r2SCAN with HSE06's shift predicts that a-Te70Ga17In13 (remark: a learned potential made the glass; this method failed a lab check: Tauc gap, between like materials) has a theoretical Tauc gap of 0.804 eV.
r2SCAN with HSE06's shift gives a-TiO2–Nb2O5–HfO2 (71.9 mol% TiO2, 12.4 mol% Nb2O5, 15.7 mol% HfO2) (remark: a learned potential made the glass) a theoretical Tauc gap of 4.129 eV and a refractive index at 633 nm of 2.331.
r2SCAN with HSE06's shift gives a-Ta2O5–BaO (60 mol% Ta2O5, 40 mol% BaO) (remark: a learned potential made the glass) a theoretical Tauc gap of 4.940 eV and a refractive index at 633 nm of 1.979.
r2SCAN with HSE06's shift gives a-BaO–HfO2–ZrO2 (38 mol% BaO, 38 mol% HfO2, 24 mol% ZrO2) (remark: a learned potential made the glass) a theoretical Tauc gap of 5.264 eV and a refractive index at 633 nm of 1.966.
r2SCAN with HSE06's shift predicts that a-Hf0.69Sr0.23Zr0.08O1.22N0.37 (remark: a learned potential made the glass) has a theoretical Tauc gap of 3.933 eV and a refractive index at 633 nm of 2.164.
r2SCAN with HSE06's shift predicts that a-Hf0.51Al0.49O0.99N0.51 (remark: a learned potential made the glass) has a theoretical Tauc gap of 3.781 eV and a refractive index at 633 nm of 2.140.
r2SCAN with HSE06's shift gives a-Si0.91Sr0.09O1.34N0.38 (remark: a learned potential made the glass) a theoretical Tauc gap of 6.084 eV and a refractive index at 633 nm of 1.634.
r2SCAN with HSE06's shift gives amorphous Sb58Se22Te20 (remark: a learned potential made the glass; this method failed a lab check: Tauc gap, between like materials) a theoretical Tauc gap of 0.487 eV.
r2SCAN with HSE06's shift predicts that a-Si0.52Al0.48O0.97N0.52 (remark: a learned potential made the glass) has a theoretical Tauc gap of 5.374 eV and a refractive index at 633 nm of 1.746.
r2SCAN with HSE06's shift gives amorphous Al38B37Si25 oxynitride with 32% N (remark: a learned potential made the glass) a theoretical Tauc gap of 5.520 eV and a refractive index at 633 nm of 1.693.
r2SCAN with HSE06's shift gives amorphous Ge11Ga8Se81 (remark: a learned potential made the glass; this method failed a lab check: Tauc gap, between like materials) a theoretical Tauc gap of 1.490 eV.
r2SCAN with HSE06's shift predicts that a-Al2O3-Sc2O3-ZrO2 (molar ratio 80.2:8.5:11.3) (remark: a learned potential made the glass) has a theoretical Tauc gap of 5.862 eV and a refractive index at 633 nm of 1.755.
r2SCAN with HSE06's shift predicts that a-HfO2-SiO2 (molar ratio 89:11) (remark: a learned potential made the glass) has a theoretical Tauc gap of 5.509 eV and a refractive index at 633 nm of 2.034.
r2SCAN with HSE06's shift gives a-SiO2–P2O5–B2O3–Y2O3 (78.8 mol% SiO2, 10.3 mol% P2O5, 7.9 mol% B2O3, 3 mol% Y2O3) (remark: a learned potential made the glass) a theoretical Tauc gap of 6.870 eV and a refractive index at 633 nm of 1.495.
r2SCAN with HSE06's shift gives amorphous Al64B30Ge6 oxide (remark: a learned potential made the glass) a theoretical Tauc gap of 5.407 eV and a refractive index at 633 nm of 1.625.
r2SCAN with HSE06's shift gives a-SiO2–B2O3–Al2O3 (67.5 mol% SiO2, 20.5 mol% B2O3, 11.9 mol% Al2O3) (remark: a learned potential made the glass) a theoretical Tauc gap of 7.323 eV and a refractive index at 633 nm of 1.468.
r2SCAN with HSE06's shift predicts that amorphous Si59Mg24P17 oxide (remark: a learned potential made the glass) has a theoretical Tauc gap of 6.760 eV and a refractive index at 633 nm of 1.517.
r2SCAN with HSE06's shift gives amorphous Ge27Te73 (remark: a learned potential made the glass; this method failed a lab check: Tauc gap, between like materials) a theoretical Tauc gap of 0.617 eV.
r2SCAN with HSE06's shift predicts that amorphous Si82Zr18 oxynitride with 67% N (remark: a learned potential made the glass) has a theoretical Tauc gap of 3.502 eV and a refractive index at 633 nm of 2.045.
r2SCAN with HSE06's shift predicts that a-SiO2–Al2O3–ZrO2 (81.1 mol% SiO2, 8.1 mol% Al2O3, 10.8 mol% ZrO2) (remark: a learned potential made the glass) has a theoretical Tauc gap of 5.900 eV and a refractive index at 633 nm of 1.561.
r2SCAN with HSE06's shift predicts that amorphous Hf89Ta11 oxide (remark: a learned potential made the glass) has a theoretical Tauc gap of 5.013 eV and a refractive index at 633 nm of 2.112.
r2SCAN with HSE06's shift gives a-ZrO2–La2O3–HfO2–SrO (48.2 mol% ZrO2, 17.6 mol% La2O3, 24.7 mol% HfO2, 9.4 mol% SrO) (remark: a learned potential made the glass) a theoretical Tauc gap of 5.208 eV and a refractive index at 633 nm of 2.086.
r2SCAN with HSE06's shift predicts that a-ZrO2–HfO2–MgO–Ta2O5 (67.7 mol% ZrO2, 14.6 mol% HfO2, 13.5 mol% MgO, 4.2 mol% Ta2O5) (remark: a learned potential made the glass) has a theoretical Tauc gap of 5.150 eV and a refractive index at 633 nm of 2.124.
r2SCAN with HSE06's shift predicts that a-SiO2-K2O (molar ratio 87.6:12.4) (remark: a learned potential made the glass) has a theoretical Tauc gap of 6.574 eV and a refractive index at 633 nm of 1.470.
r2SCAN with HSE06's shift predicts that a-SiO2–Al2O3–CaO (67 mol% SiO2, 11.7 mol% Al2O3, 21.2 mol% CaO) (remark: a learned potential made the glass) has a theoretical Tauc gap of 6.671 eV and a refractive index at 633 nm of 1.563.
r2SCAN with HSE06's shift predicts that amorphous Ge23Si5Te62Se10 (remark: a learned potential made the glass; this method failed a lab check: Tauc gap, between like materials) has a theoretical Tauc gap of 0.788 eV.
r2SCAN with HSE06's shift gives a-Te38Ge34Sb28 (remark: a learned potential made the glass; this method failed a lab check: Tauc gap, between like materials) a theoretical Tauc gap of 0.302 eV.
r2SCAN with HSE06's shift gives a-Nb2O5–La2O3–TeO2 (9.4 mol% Nb2O5, 8.2 mol% La2O3, 82.4 mol% TeO2) (remark: a learned potential made the glass) a theoretical Tauc gap of 3.793 eV and a refractive index at 633 nm of 2.128.
r2SCAN with HSE06's shift predicts that amorphous B51Si49 oxynitride with 33% N (remark: a learned potential made the glass) has a theoretical Tauc gap of 5.239 eV and a refractive index at 633 nm of 1.621.
r2SCAN with HSE06's shift predicts that a-Ge41Se28S24Sb7 (remark: a learned potential made the glass; this method failed a lab check: Tauc gap, between like materials) has a theoretical Tauc gap of 1.044 eV.
r2SCAN with HSE06's shift gives a-SiO2–Al2O3–B2O3–P2O5 (72.6 mol% SiO2, 11.5 mol% Al2O3, 11.5 mol% B2O3, 4.5 mol% P2O5) (remark: a learned potential made the glass) a theoretical Tauc gap of 7.452 eV and a refractive index at 633 nm of 1.474.
r2SCAN with HSE06's shift predicts that a-SiO2–MgO (60 mol% SiO2, 40 mol% MgO) (remark: a learned potential made the glass) has a theoretical Tauc gap of 6.086 eV and a refractive index at 633 nm of 1.565.